Calculated properties

[transition-state theory on rev-vdW-DF2//r²SCAN+rVV10 (no better than guessing on published processes)] bare W(110) versus amorphous Si₃N₄ with 4.3 NH₂ and 4.3 NH per nm², initial uptake of tetrakis(tert-butoxo)hafnium after the inhibitor butanal (100 Pa; a full layer wherever it stays), p_precursor = 10 Pa (remark: this method missed its lab check on sticking probabilities; first steps on ideal surfaces, not a film's selectivity; one patch of a glass that a learned potential made; the slab has a lower form; this approach missed its lab check on selectivity; uptake on W(110) may be too high): log10 uptake rate on W(110) minus log10 uptake rate on Si₃N₄ at 150 °C = -30.6, log10 uptake rate on W(110) minus log10 uptake rate on Si₃N₄ at 250 °C = -24.9, log10 uptake rate on W(110) minus log10 uptake rate on Si₃N₄ at 350 °C = -20.9